Simulation summary

Hf4AlC2Te in P-6m2 by LAK -> cell volume per atom 17.3 Å3/atom
V2Cr3 in I4/mmm, -1% biaxial strain in the (110) plane by PBEsol -> cell volume per atom 11.6 Å3/atom
LuCuOS in Cmme by r²SCAN -> cell volume per atom 15.5 Å3/atom
SrLaAg2P2 in P-3m1 by r2SCAN+SOC -> cell volume per atom 23.0 Å3/atom
Lu2Al2GaN5 in R-3m, -2.4% uniaxial strain along [1-100] by r²SCAN -> cell volume per atom 10.4 Å3/atom
Mg3ZnO4 in R-3m, -1.6% uniaxial strain along [1-100] by rigid-ion Morse (force field) -> cell volume per atom 9.3 Å3/atom
Pt2CuAl3 in P-3m1 by r2SCAN-L -> cell volume per atom 14.1 Å3/atom
Hf3ZrC4 in I4/mmm by BEEF-vdW -> cell volume per atom 12.7 Å3/atom
HgB2C8As8 in P-3m1 by HSE06+D3(BJ) -> cell volume per atom 25.4 Å3/atom
Cs2SeI4 in I4/mmm, (001) plane strained biaxially by +1.2% by r²SCAN -> cell volume per atom 53.6 Å3/atom
NaCuC2 in P4/mmm, +1% axial strain in the [100] direction by r²SCAN -> cell volume per atom 17.2 Å3/atom
CdAt2 in P42/nmc by r2SCAN+D4+SOC -> cell volume per atom 45.1 Å3/atom
GaB3As3Sb in P3m1 by PBEsol -> cell volume per atom 16.7 Å3/atom
KNdSe2 in R-3m by r²SCAN -> cell volume per atom 31.0 Å3/atom
ordered Sr0.5Ca0.5Ir2Ge2 in Cmmm by MACE-MPA-0 (machine-learned potential) -> cell volume per atom 19.0 Å3/atom
CaAlSnH in P3m1 by r²SCAN -> cell volume per atom 20.7 Å3/atom